First-principles data

Q: What does HSE06@PBE give for a 2D sheet of ordered MoS1.5Se0.5 (Pm) (1 layer)?
A: The computed lowest direct bandgap is 2.123 eV.